compound	symmetry	system	method	DOS within ~0.4 eV of E_F [states/eV per atom]
Si8C2SnGe5	Fmm2	+2.25% shear strain between [100] and [010]	SOGGA11	0.171
triclinic CuWO4	P-1, no. 2	ε_biax = +1.2% in the (001) plane	WC	0.396